NiPtFe2 (space group P4/mmm, no. 123) (periodic 3/3 multilayer) was studied in PBE, where its largest spin moment on one atom equals 2.851 μB.
Within HSE06, a two-dimensional crystal of CrPI is found to have a largest spin moment on one atom of 2.996 μB.
Within WC, Fe2Ni2Co (space group P4/m) (1 + 1 superlattice) is found to have a largest spin moment on one atom of 2.581 μB.
ZnMnSeS (space group P3m1) (2 + 2 superlattice) was studied in PBE+D2, where its largest spin moment on one atom equals 4.204 μB.
Within rev-vdW-DF2, a two-dimensional crystal of VTe2 is found to have a largest spin moment on one atom of 0.987 μB.
MnFeS2O8 (space group C2/m, no. 12) (periodic 1/1 multilayer) was studied in PBE, where its largest spin moment on one atom equals 4.131 μB.
Within r2SCAN, TiGaAl2Sb4 (space group P-4m2, no. 115) is found to have a largest spin moment on one atom of 0.899 μB.
Bi2AlRuO6 (space group R3, no. 146) (periodic 1/1 multilayer) was studied in PBE, where its largest spin moment on one atom equals 0.732 μB.
Within LDA, ZnMnSe2 (space group P3m1, no. 156) is found to have a largest spin moment on one atom of 4.784 μB.
Within PBE+D3(BJ), a two-dimensional crystal of VTeSe (bilayer, one layer rotated by 180°, Se at the hollow site) is found to have a largest spin moment on one atom of 0.907 μB and a binding energy of the two layers of 0.593 J/m².
Within LDA, BaSrMn2O6 (space group P-3m1, no. 164) (periodic 2/2 multilayer) (remark: not the ground state) is found to have a largest spin moment on one atom of 2.566 μB.
Within LDA, a two-dimensional crystal of CrPCl (bilayer, one layer rotated by 180°, P directly above Cr) is found to have a largest spin moment on one atom of 2.155 μB.
SrEuTl4 (space group P-6m2, no. 187) (periodic 1/1 multilayer) was studied in PBEsol, where its largest spin moment on one atom equals 6.622 μB.
Within PBEsol, Mn2AsP (space group P2_1/c, no. 14) (periodic 2/2 multilayer) is found to have a largest spin moment on one atom of 1.572 μB.
Within PBE, KLaRu2O6 (space group P4/mmm) (remark: doubtful) is found to have a largest spin moment on one atom of 0.198 μB.
As2FeGaO6 (space group R3m) was studied in HSE03 (remark: not the ground state), where its largest spin moment on one atom equals 4.204 μB.
Within PBEsol+U, a two-dimensional crystal of NiClBr (bilayer, one layer rotated by 180°, Cl directly above Br) is found to have a largest spin moment on one atom of 1.631 μB.
Within r2SCAN, Sb2FeGaO6 (space group R3, no. 146) (remark: not the ground state) is found to have a largest spin moment on one atom of 4.086 μB.
Within HSE06, alpha-FeSO4 (space group Cmcm) is found to have a largest spin moment on one atom of 3.723 μB. In the lab, FeSO4 (Cmcm) shows an ordered moment of 4.1 μB (CrVO4 type, for Fe).
rhodochrosite (MnCO3) (space group R-3c, no. 167) was studied in LDA (remark: not the ground state), where its largest spin moment on one atom equals 4.801 μB. In experiments on it, the ordered moment is 5 μB (calcite, for Mn).